At the DFT (PBEsol) level, a neutral Si vacancy (site 10 of 10) in SnGeSi14 (space group Cm) (32-atom cell) shows a theoretical gap between filled and empty levels of 0.000 eV. According to DFT (PBEsol), a substitutional Si impurity at the Al site (Si_Al) (next to 1 As and 3 Sb) in rhombohedral In5Al2As5Sb2 (space group R3m) (25% Si doping) has a theoretical gap between filled and empty levels of 0.000 eV. According to DFT-LDA, a substitutional Sb impurity at the S site (Sb_S) (next to 3 Mo) in trigonal ordered W0.5Mo0.5STe (space group P3m1) (25% Sb doping) has a theoretical gap between filled and empty levels of 0.000 eV. At the DFT (PBE) level, a substitutional N impurity at the C site (N_C) (site 1 of 2) in tetragonal Si4C3Ge (space group I-42m) (1 out of 12) shows a theoretical gap between filled and empty levels of 0.000 eV. According to PBE0@PBE, a substitutional N impurity at the O site (N_O) (3-fold site) in cubic Ca4Al6O13 (space group I-43m) (7.69% N doping) has a theoretical gap between filled and empty levels of 3.957 eV, a net spin moment of the cell of 1 μB and a largest spin moment on one atom of 0.282 μB. According to DFT (PBEsol), neutral antisite Pb on the S sublattice (Pb_S) (site 1 of 3) in monoclinic Pb3Sn2S5 (space group C2/m) (calculated in a cell of 30 atoms) has a theoretical gap between filled and empty levels of 0.000 eV. According to DFT (PBEsol), a substitutional Ga impurity at the Zn site (Ga_Zn) (site 1 of 2) in rhombohedral CdZn2In2O6 (space group R3m) (16.7% Ga doping) has a theoretical gap between filled and empty levels of 0.000 eV. According to HSE06 hybrid DFT, Se substituting for N (site 8 of 8) in GeSi5N8 (space group Pm) (1 in 16) has a theoretical gap between filled and empty levels of 1.485 eV, a net spin moment of the cell of 0.999 μB and a largest spin moment on one atom of 0.095 μB. At the r²SCAN+rVV10 level, a substitutional B impurity at the Si site (B_Si) (site 1 of 2) in trigonal SnSi2Ge3 (space group P3m1) (12.5% B doping) shows a theoretical gap between filled and empty levels of 0.000 eV. According to DFT (PBE), a neutral Sn vacancy (next to 3 Ge and 1 Sn) in Sn3Ge5 (space group P3m1) (32-atom cell) has a theoretical gap between filled and empty levels of 0.000 eV. According to DFT (PBE), a substitutional Mg impurity at the In site (Mg_In) (site 1 of 2) in trigonal ordered In0.5Ga0.25Al0.25Sb (space group P3m1) (at a (0001) biaxial strain of -2.4% (ordered structure's axes), site fraction 1/8) has a theoretical gap between filled and empty levels of 0.000 eV. At the DFT (PBE) level, a substitutional Zn impurity at the Co site (Zn_Co) in B20 CoGe (space group P2_13) (1 out of 16) (remark: doubtful: the moment doesn't fit the electron count, so bands are partly filled on this k-mesh) shows a theoretical gap between filled and empty levels of 0.000 eV. According to WC, a substitutional Cr impurity at the Co site (Cr_Co) in stannite-type Cu2CoSnS4 (1 out of 4) has a theoretical gap between filled and empty levels of 0.000 eV. According to DFT (PBEsol), Ti substituting for Nb (site 4 of 4) in Nb6AsP5 (space group C2) (1 in 30) has a theoretical gap between filled and empty levels of 0.000 eV. According to TPSS, the neutral Li interstitial (Li_i) in triclinic ordered Sn0.125Si0.375Ge0.5 (space group P1) (calculated in a cell of 32 atoms) has a theoretical gap between filled and empty levels of 0.000 eV. According to DFT-LDA, a substitutional Si impurity at the Ga site (Si_Ga) (site 1 of 3) in trigonal ordered Ga0.5Al0.5Sb (space group P3m1) (16.7% Si doping) has a theoretical gap between filled and empty levels of 0.000 eV. At the HSEsol level, a substitutional B impurity at the Ge site (B_Ge) (site 3 of 4) in monoclinic ordered GeS0.25Se0.75 (space group Pm) (1 out of 16) shows a theoretical gap between filled and empty levels of 0.598 eV, a net spin moment of the cell of 1 μB and a largest spin moment on one atom of 0.305 μB. According to DFT (PBE), InAlPSb (space group Pmm2) has a theoretical gap between filled and empty levels of 0.168 eV. At the HSE06 hybrid DFT level, a substitutional As impurity at the S site (As_S) in orthorhombic MgCd2SSe2 (space group Imm2) (at a (001) biaxial strain of -1.2% (ordered structure's axes), site fraction 1/5) (remark: doubtful: the step to a band edge, which was taken from another method's bands, may not hold here) shows a theoretical gap between filled and empty levels of 0.594 eV. According to DFT-LDA, a neutral Fe vacancy (V_Fe) in marcasite FeS2 (calculated in a cell of 24 atoms) has a theoretical gap between filled and empty levels of 0.000 eV. According to DFT (PBE), monoclinic In3AsSb2 (space group Cm) has a theoretical gap between filled and empty levels of 0.000 eV. According to DFT (PBE), triclinic Ge11Si (space group P1) has a theoretical gap between filled and empty levels of 0.167 eV. At the HSE06 hybrid DFT level, a neutral Al vacancy (site 2 of 4) in InAl4Sb5 (space group Cm) (30-atom cell) shows a theoretical gap between filled and empty levels of 0.000 eV. At the DFT-LDA level, Si substituting for P (next to 2 Ga and 2 In) in InGaPAs (space group Cm) (16.7% Si) shows a theoretical gap between filled and empty levels of 0.000 eV and a theoretical widest gap near the Fermi level of 0.332 eV.